First-principles data

Sr4CdTl3 (space group I4/mmm) | r²SCAN | plasma energy ħω_p: 4.36 eV | root mean square (RMS) electron velocity on the Fermi surface: 6.41 ×10⁵ m/s | interconnect figure of merit ρλ: 18.0 ×10⁻¹⁶ Ω m² | ω_p,min: 4.21 eV | Drude plasma energy (maximum over directions): 4.64 eV | resistivity–mean free path product along the best axis: 17.0 ×10⁻¹⁶ Ω m²
MgRh2Zn (space group P4/mmm) | r²SCAN | plasma energy ħω_p: 6.45 eV | root mean square (RMS) electron velocity on the Fermi surface: 6.93 ×10⁵ m/s | interconnect figure of merit ρλ: 8.46 ×10⁻¹⁶ Ω m² | ω_p,min: 6.20 eV | Drude plasma energy (maximum over directions): 6.91 eV | resistivity–mean free path product along the best axis: 7.08 ×10⁻¹⁶ Ω m²
MoFe3 (space group Fm-3m) | r²SCAN | plasma energy ħω_p: 4.53 eV | root mean square (RMS) electron velocity on the Fermi surface: 4.10 ×10⁵ m/s | interconnect figure of merit ρλ: 10.7 ×10⁻¹⁶ Ω m² | transport spin polarisation: -3 %
TaRu3 (space group P6_3/mmc) | r²SCAN | plasma energy ħω_p: 5.06 eV | root mean square (RMS) electron velocity on the Fermi surface: 3.28 ×10⁵ m/s | interconnect figure of merit ρλ: 7.40 ×10⁻¹⁶ Ω m² | ω_p,min: 4.35 eV | Drude plasma energy (maximum over directions): 6.24 eV | resistivity–mean free path product along the best axis: 4.68 ×10⁻¹⁶ Ω m²
HfCo2Ga5 (space group I4/mmm) | r²SCAN | plasma energy ħω_p: 3.71 eV | root mean square (RMS) electron velocity on the Fermi surface: 4.66 ×10⁵ m/s | interconnect figure of merit ρλ: 18.0 ×10⁻¹⁶ Ω m² | ω_p,min: 2.97 eV | Drude plasma energy (maximum over directions): 4.03 eV | resistivity–mean free path product along the best axis: 15.1 ×10⁻¹⁶ Ω m²
MgTiCoPt (space group F-43m) | r²SCAN | plasma energy ħω_p: 3.48 eV | root mean square (RMS) electron velocity on the Fermi surface: 4.54 ×10⁵ m/s | interconnect figure of merit ρλ: 18.9 ×10⁻¹⁶ Ω m²
Pd2CuBi (space group Fm-3m) | r²SCAN | plasma energy ħω_p: 6.09 eV | root mean square (RMS) electron velocity on the Fermi surface: 8.42 ×10⁵ m/s | interconnect figure of merit ρλ: 11.2 ×10⁻¹⁶ Ω m²
Pa2Os2In (space group P4/mbm) | r²SCAN | plasma energy ħω_p: 3.24 eV | root mean square (RMS) electron velocity on the Fermi surface: 3.20 ×10⁵ m/s | interconnect figure of merit ρλ: 16.4 ×10⁻¹⁶ Ω m² | ω_p,min: 2.96 eV | Drude plasma energy (maximum over directions): 3.74 eV | resistivity–mean free path product along the best axis: 13.7 ×10⁻¹⁶ Ω m²
Y3MgN (space group Pm-3m) | r²SCAN | plasma energy ħω_p: 1.82 eV | root mean square (RMS) electron velocity on the Fermi surface: 2.03 ×10⁵ m/s | interconnect figure of merit ρλ: 34.8 ×10⁻¹⁶ Ω m²
Y2Sc3Sn4 (space group P21/c) | r²SCAN | plasma energy ħω_p: 1.98 eV | root mean square (RMS) electron velocity on the Fermi surface: 2.88 ×10⁵ m/s | interconnect figure of merit ρλ: 37.7 ×10⁻¹⁶ Ω m² | ω_p,min: 1.35 eV | Drude plasma energy (maximum over directions): 2.26 eV | resistivity–mean free path product along the best axis: 29.8 ×10⁻¹⁶ Ω m²
EuAu2Al2 (space group P4/nmm) | r²SCAN | plasma energy ħω_p: 3.85 eV | root mean square (RMS) electron velocity on the Fermi surface: 4.38 ×10⁵ m/s | interconnect figure of merit ρλ: 15.4 ×10⁻¹⁶ Ω m² | ω_p,min: 2.86 eV | Drude plasma energy (maximum over directions): 4.26 eV | resistivity–mean free path product along the best axis: 12.9 ×10⁻¹⁶ Ω m²
Sc2RhGa (space group P4/mmm) | r²SCAN | plasma energy ħω_p: 5.00 eV | root mean square (RMS) electron velocity on the Fermi surface: 5.84 ×10⁵ m/s | interconnect figure of merit ρλ: 11.7 ×10⁻¹⁶ Ω m² | ω_p,min: 4.99 eV | Drude plasma energy (maximum over directions): 5.00 eV | resistivity–mean free path product along the best axis: 11.6 ×10⁻¹⁶ Ω m²
Sr2Au15In2 (space group R-3m) | r²SCAN | plasma energy ħω_p: 4.40 eV | root mean square (RMS) electron velocity on the Fermi surface: 6.31 ×10⁵ m/s | interconnect figure of merit ρλ: 17.4 ×10⁻¹⁶ Ω m² | ω_p,min: 3.98 eV | Drude plasma energy (maximum over directions): 5.15 eV | resistivity–mean free path product along the best axis: 13.6 ×10⁻¹⁶ Ω m²
La4SiAsSe2 (space group P2/m) | r²SCAN+rVV10 | plasma energy ħω_p: 3.29 eV | root mean square (RMS) electron velocity on the Fermi surface: 6.67 ×10⁵ m/s | interconnect figure of merit ρλ: 30.5 ×10⁻¹⁶ Ω m² | ω_p,min: 3.25 eV | Drude plasma energy (maximum over directions): 3.32 eV | resistivity–mean free path product along the best axis: 29.9 ×10⁻¹⁶ Ω m²
Hf4TiRu5 (space group P4/mmm) | r²SCAN | plasma energy ħω_p: 4.04 eV | root mean square (RMS) electron velocity on the Fermi surface: 7.37 ×10⁵ m/s | interconnect figure of merit ρλ: 22.8 ×10⁻¹⁶ Ω m² | ω_p,min: 3.80 eV | Drude plasma energy (maximum over directions): 4.16 eV | resistivity–mean free path product along the best axis: 21.6 ×10⁻¹⁶ Ω m²
ScMg2Pt (space group F-43m) | r²SCAN | plasma energy ħω_p: 4.29 eV | root mean square (RMS) electron velocity on the Fermi surface: 4.35 ×10⁵ m/s | interconnect figure of merit ρλ: 12.1 ×10⁻¹⁶ Ω m²